Calculations on Cs1 I4 Na3 (Pm-3m) with DFT (LDA) (remark: doubtful: the cell and its end members may not have kept one structure) yield an alloy formation enthalpy from the Fm-3m parent compounds NaI and CsI of 125.0 meV atom⁻¹.